Simulation summary

Lu2CaS4 (I41/amd, #141), In_{Ca}, sublattice concentration 1/4
functional: PET-OMat-S+D3(BJ) (machine-learned potential)
substitution energy: 3.54 eV

Sc2InN3 (P-3m1, #164), C_{N} (next to 3 In and 3 Sc), sublattice concentration 1/12
functional: PBEsol
remark: doubtful: it includes the strain energy of another functional's geometry
substitution energy: 3.70 eV

MoReS2Te2 (Imm2, #44), As_{S} (next to 2 Mo and 1 Re), sublattice concentration 1/8
functional: vdW-DF2
remark: doubtful: it includes the strain energy of another functional's geometry
substitution energy: 1.79 eV

TiAl2 (I41/amd), Mo substituting for Ti, 1 in 8
functional: TPSS
remark: doubtful: it includes the strain energy of another functional's geometry
substitution energy: 0.83 eV

GeSi7 (R3m, #160), P_{Ge}, sublattice concentration 1/4
functional: SCAN
remark: doubtful: it includes the strain energy of another functional's geometry
substitution energy: 0.21 eV

YSc2N3 (C2/m, #12), O_{N} (site 2 of 2), sublattice concentration 1/15
functional: r²SCAN
remark: doubtful: it includes the strain energy of another functional's geometry
substitution energy: -3.21 eV

HfZrS4 (P-3m1), Se substituting for S (next to 3 Hf), 1 in 16
functional: PET-OMat-S+D3(BJ) (machine-learned potential)
substitution energy: 0.56 eV

BiSbSeTe2 (R3m, #160), Zn_{Sb}, sublattice concentration 1/7
functional: PBE
remark: doubtful: it includes the strain energy of another functional's geometry
substitution energy: 0.43 eV